Simulation summary

According to r2SCAN-D4//ωB97X-D3(BJ), the product complex of the gas-phase reaction Ru(EtCp)(dmpd) + Si(NH2)4 → Ru(NHSi(NH2)3)(EtCp) + Hdmpd (singlet; second reactant: a molecular model of an amino group; surface modeled: silicon nitride; Hdmpd: 2,4-dimethyl-1,3-pentadiene, dmpd: 2,4-dimethylpentadienyl) (remark: not checked against measurements) has an enthalpy at 298 K relative to the separated reactants of 54.3 kJ/mol. At the r2SCAN level, an O atom (bonded to 4 In; 3.97 Å from the defect) at interstitial H (charge -1; as H on metal; nearest metals Ga at 1.5 Å, In at 2.3 Å, In at 2.5 Å, In at 3.3 Å and Ga at 3.4 Å) in amorphous In-Ga oxide (In:Ga = 3:1) (remark: such values missed their lab check; a learned potential made the glass; usually not the lowest form at this charge; includes a lasting rearrangement of the glass) shows a quadrupole coupling C_Q of ¹⁷O of -1.54 MHz and a field-gradient asymmetry η of 0.79. At the r2SCAN level, interstitial O impurity at an asymmetric Σ27 grain boundary in fcc Cu, (1 -4 1)/(-11 -4 5), misorientation 35.4° (site no. 30 of 91 in order of increasing energy from a machine-learning potential, 1.23 solutes per nm²) (remark: not checked against measurements) shows a segregation energy from its most stable site in bulk Cu (negative if bound) of -0.84 eV. According to r2SCAN on HSE06 geometries, the complex formed by a substitutional Au impurity and the H interstitial in diamond cubic elemental silicon (charge -1, spin 1/2, about C1 symmetry, nucleus: Au with 1 H at 1.62 Å and 4 Si at 2.39 to 2.45 Å, part of the defect, 2.45 Å from the atom with the most spin) (remark: transition-metal guests' couplings missed their lab check; the orbital term is left out, and may be large) has an isotropic ¹⁹⁷Au hyperfine coupling a of -26.5 MHz and an axial ¹⁹⁷Au hyperfine coupling b (A∥ = a + 2b) of 18.0 MHz. At the HSE06 (partly with r2SCAN force constants) + T-matrix and Boltzmann transport level, a Fe atom occupying a Si lattice site in 4H-carborundum (4H, hex. Si site, net charge +1, 1 unpaired spin, 1E+20 defects/cc, excl. free-carrier scattering, orientation avg.) (remark: the same calculation in r2SCAN missed its lab check on dopants that give free carriers; the defect's scattering is probably a little low; leaves out scattering by the defect's spin or reorientation; from a small supercell, whose images affect the defect strongly) shows a reduction of the lattice thermal conductivity at 300 K of 51 % and an added thermal resistivity at 300 K of 2.2 m K/kW. At the RPBE//rev-vdW-DF2 level, the SiCl* + H* -> HCl* + Si* step on the Ru(0001) slab (remark: probably too high; only an estimate, as no saddle converged) shows an activation barrier from the separately adsorbed reactants of 1.99 eV. At the TASK on r2SCAN geometries level, Se-substituted GaAs (F-43m, 1.56% Se occupancy on the As site, 3.4×10²⁰ cm⁻³) (neutral dopants arranged periodically, fixed undoped r2SCAN cell, without spin-orbit interaction) (remark: not checked against measurements) shows a band velocity relative to the undoped band's (corrected for the array's band folding, at the Fermi surface) of 0.97, a spectral weight kept by the unfolded band (at the Fermi surface) of 98 %, a share of the band on Se (at the Fermi surface) of 3.5 % and a share of the band on the replaced atom before doping (at the Fermi surface) of 0.6 %. According to r2SCAN with HSE06 band edges, the Ru interstitial in baddeleyite-type hafnium dioxide (remark: a lower state may be missing; less sure for a partly filled d or f shell; an unsure finite-size correction; the host's gap may be too narrow) has a transition level above valence band (+4/+3) of 1.06 eV, a transition level below conduction band (+4/+3) of 4.62 eV, a transition level above valence band (+3/+2) of 1.82 eV and a transition level below conduction band (+3/+2) of 3.86 eV.